GaAlSb₂ (No. 8), Cm ordered phase, 39% dissimilar pairs by PET-MAD-S 1.6 (machine-learned potential) => energy relative to the Cm order with 56% unlike pairs -2.125 meV/atom
GaB2Al3P6 (P31m), on the lattice of GaB2Al3As6 by PBEsol => mean distance to the nearest neighbour 2.221 Å, mean distance from the P site to its first shell of neighbours 2.220 Å
PdCoO₂ delafossite, -1% strain applied along the [11-20] axis by PW91 (remark: doubtful) => density of states within about 0.2 eV of the Fermi level 0.185 states/eV per atom
L10 CuNi (P4/mmm), +3% uniaxial strain along [100] by r²SCAN => energy relative to the unstrained cell 4.989 meV/atom, uniaxial stress, positive in tension 4.377 GPa
In₅GaP₂Sb₄ (No. 8), biaxially strained by +2% in the (001) plane, cell otherwise fixed by PET-MAD-S 1.6+D3(BJ) (machine-learned potential) => energy relative to the unstrained cell 9.153 meV/atom, mean in-plane stress, positive in tension 2.297 GPa
PbGeO3 (Cmcm) by HSE06 => theoretical band gap 2.44 eV; vs experiment: PbGeO3 (phase not stated): optical gap 3.94 eV (powder, nanostructure, flower-like microstructures of nanorods 100-300 nm wide, optical absorption edge)
MgBeO₂ (No. 156) by SevenNet-0 (machine-learned potential) => elastic constant C44 42.14 GPa, Poisson's ratio (Hill average) 0.337, longitudinal speed of sound in a polycrystal 8.446 km/s, transverse speed of sound in a polycrystal 4.190 km/s, elastic Debye temperature 660.2 K
beta-silicon nitride, +2.4% strain applied along the [1-100] axis by HSE06@PBE => theoretical smallest direct gap 6.074 eV; vs experiment: unstrained Si3N4 (c (cubic), Fd-3m): band gap 4.8 eV
SnPtSSe₃, two-dimensional crystal by HSE06@PBE => theoretical band gap 1.53 eV
Ru₂GeSi (No. 26) by MACE-MPA-0 (machine-learned potential) => formation energy -0.42 eV/atom
ScIn₃O₆ (No. 155), R32 ordered phase, 50% dissimilar pairs by PBE => mean electron effective mass 0.24 m_e
PtSnS₂Se₂ (No. 156) by GW (G₀W₀@PBE) => theoretical smallest direct gap 1.522 eV
Fe₂SeTe (No. 187), +1.5% strain applied along the [1-100] axis by PBEsol => density of states within about 0.2 eV of the Fermi level 0.991 states/eV per atom, spin polarisation near the Fermi level -26.69 %, largest spin moment on one atom 1.713 μB, energy relative to the unstrained cell 1.148 meV/atom, uniaxial stress, positive in tension 1.607 GPa
Al₃BiAsSb (No. 156) by B3PW91 => theoretical band gap 0.88 eV
NaLaHf₂O₆ (No. 38) by PBEsol => theoretical band gap 3.64 eV
CsGdZnTe₃ (No. 11) by PBE+U => largest spin moment on one atom 6.880 μB